In2GeSe in I-42d by r2SCAN+rVV10 → net magnetic moment μ 0.00 μB per atom
MgBi2Te4 in R-3m by AMSET without the carriers' screening of phonons (r2SCAN's bands fitted to HSE06's, with spin-orbit coupling) → relative contribution of polar optical phonons to electron scattering in the pure crystal at 600 K 96 %, best-to-worst-axis S²σ ratio at 600 K from AMSET, at the electron concentration that maximizes the best-axis S²σ 4.1, n-type PF_max at 600 K (AMSET, best axis) 6.6 μW/(cm K²), σ (AMSET, n_e = 10¹⁹ cm⁻³, T = 600 K) 116 S/cm, AMSET-calculated mobility at 600 K for an electron concentration of 10¹⁹ cm⁻³ 68 cm2/V·s
La2OC2N4 in C2/c by r2SCAN+rVV10 → theoretical density 5.02 g/cc, E_compound − E_competing phases -18 meV per atom, atomisation energy per atom 6.62 eV per atom
Mn2Al in I4/mmm by r2SCAN → V/N 13.5 A^3/atom
BeCd4S5 in I-4 by HSE06 → calculated minimum direct band gap 2.60 eV
AlSe in R3m by r2SCAN+D4 → net magnetic moment μ 0.00 μB per atom
Ba8In8O19 in Cm by Boltzmann equation in r2SCAN → off-diagonal share of the lattice thermal conductivity at 300 K from r2SCAN Boltzmann transport 25.76 %, κ_ph anisotropy ratio (max/min, 300 K, r2SCAN-BTE) 1.28, lattice contribution to the thermal conductivity along the least conducting axis at 300 K, calculated by solving the BTE with the r²SCAN functional 1.69 W/m-K, mean phonon Γ/ω at 300 K (r2SCAN BTE) 4.06 %, directionally averaged lattice contribution to the thermal conductivity at 300 K (DFT, r2SCAN) 1.9 W/m-K
ZnSc2S in R-3m by r2SCAN → V/N 19.0 A^3/atom
HgNdCsSe3 (110) surface in Cmcm by r2SCAN → E_surf 0.35 J/m^2
MnTi2 in I4/mmm by r2SCAN → maximum local moment m_max 0.62 μB, magnetization 0.30 T, absolute spin polarisation at the Fermi level 57 %, magnetic energy difference ΔE = E_other − E_FM (lowest-energy other order) -27 meV per magnetic atom
ZrNiIr in Imma, (101) surface, no spin by r2SCAN → E_surf 2.33 J/m^2
Au3Tm3Sb4 (411) surface in I-43d by r2SCAN (remark: may be polar) → E_surf 0.94 J/m^2
Al2Nb in Pnma by r2SCAN → G-modulus 96 GPa, Young modulus 233 GPa
NbTe3 in P21/m by r2SCAN → current spin polarization (I_maj − I_min)/(I_maj + I_min) 0.00 %, smallest principal plasma frequency 1.05 eV, maximum plasma frequency over all directions 6.04 eV, product of bulk resistivity and electron mean free path 24.6 10⁻¹⁶ Ω m², best-axis ρλ product 11.9 10⁻¹⁶ Ω m², ρ_0λ along the worst transport axis 218.9 10⁻¹⁶ Ω m²
In3CdLi4 in P-4m2 by r2SCAN+rVV10 → theoretical density 5.29 g/cc, E_compound − E_competing phases -13 meV per atom, atomisation energy per atom 2.33 eV per atom, density of states at the Fermi level 0.18 per eV per atom
CrK2O3 in Cmc21 by r2SCAN+U (remark: the magnetic order is undecided) → maximum local moment m_max 1.52 μB, magnetization 0.21 T, magnetic energy difference ΔE = E_other − E_FM (lowest-energy other order) 0.0 meV per magnetic atom
GaZnPt2 (110) surface in Fm-3m by r2SCAN+rVV10 → E_surf 1.15 J/m^2
LiSb2Te4 in R-3m by r2SCAN → rms Fermi velocity 5.47 10⁵ m/s, ω_p (E ∥ a) 3.43 eV, plasma frequency ω_p along b 3.43 eV, c-axis plasma frequency 2.84 eV, r2SCAN mean in-plane plasma frequency ω_p,∥ 3.43 eV
CuGeAsSe in R3m by Boltzmann equation in r2SCAN+rVV10 (remark: without scattering by electrons; metallic, and in good metals electrons carry most of the heat; the lattice part leaves out scattering by electrons, so may be too high) → κ_ph anisotropy ratio (max/min, 300 K, r2SCAN-BTE) 1.26, lattice contribution to the thermal conductivity along the least conducting axis at 300 K, calculated by solving the BTE with the r²SCAN functional 12.75 W/m-K, average lattice thermal conductivity at 300 K (r2SCAN+rVV10) 14.97 W/m-K
MnCrTi in Amm2 by Meep, on r2SCAN → ER of the wire-grid polarizer (WGP) at 365 nm 39.5 dB, wire grid polarizer transmission (365 nm) 66 %
Mo2K2O7 in P-1 by BSE on r2SCAN → linear dichroism in O K-edge XAS 4.26 Mb, energy of the first O K-edge peak below the conduction band minimum (BSE) 2.7 eV
MgMnTe2 in I-42d, temperature: 300 by Boltzmann equation in r2SCAN → mean relative phonon linewidth at 300 K (r2SCAN) 1.0 %
MgK2Te2 (110) surface in Ibam by r2SCAN+rVV10 → E_surf 0.30 J/m^2
ZrGeO4 in I41/amd by r2SCAN → formation energy -2.77 eV per atom